DFT results

| Crystal | Case | Functional | Remark | Result |
|---|---|---|---|---|
| Rh substituted for one Si atom 4.5 Å below the Si-terminated hexagonal MoSi2(10-11) surface | - | RPBE on rescaled rev-vdW-DF2 geometries | the same calculation in rev-vdW-DF2 missed its lab check on pure metals | E_f(Rh_Si) with respect to solid Rh and Si 1.38 eV |
| substitutional Mg replacing one Si atom at a depth of 0.3 Å beneath the Si-terminated C49-TiSi2(021) surface | axes a < c < b | rev-vdW-DF2 | this method missed its lab check on pure metals; the real surface would probably be partly covered by its own adatoms | E_f(Mg_Si) with respect to solid Mg and Si 0.10 eV; segregation energy E_seg with respect to the same type of site at a depth of 5.1 Å (negative if this site is favoured) -1.03 eV |